First-principles data

Formula, Symmetry, Method, Remark, Conduction-band effective mass [mₑ]
SrYAgS2Se, Cmcm, DFT-PBEsol, -, 0.86
AgBO₂, "C2/m, no. 12", HSE12s, -, 0.69
K₃F₂Br, "Immm, no. 71", DFT-PBEsol, -, 0.46
CsK2F3, P-3m1, DFT-r2SCAN, -, 0.47
Mo₃S₅Te, "Cm, no. 8", GFN1-xTB (tight binding), doubtful: it relaxed to a cell whose proportions differ from the given one's by over 8%, 1.28
AuAlSe2, P42/m, DFT-PBEsol, -, 0.45
KMg₂InSe₂S₂, "Fmm2, no. 42", DFT (LDA), -, 0.20
HfTeH2, R3m, mBEEF, -, 0.29
BeCdZn₂Se₄, "Cm, no. 8", DFT-PBEsol, -, 0.12
GaAl₂BN₄, "I4̄2m, no. 121", DFT-PBEsol, -, 0.39
MgSn2GeO4, I4mm, mBJ, doubtful, 0.85
Rb₂MgZnSTe₂, "Cm, no. 8", DFT-PBEsol, -, 0.22
BaTeWO₆, "P3, no. 143", DFT (LDA), -, 3.16
SrBaNI, "P6̄m2, no. 187", DFT-r2SCAN, -, 0.68
LiYOSe, "R3m, no. 160", r²SCAN+D3(BJ), -, 0.52
Al₂S₂Te, "I4₁md, no. 109", DFT-PBEsol, -, 0.38